DFT results

| Crystal | Space group | Method | ρλ figure of merit along the worst transport axis [×10⁻¹⁶ Ω m²] |
|---|---|---|---|
| ScTiZn2 | P4/mmm | r²SCAN | 27.4 |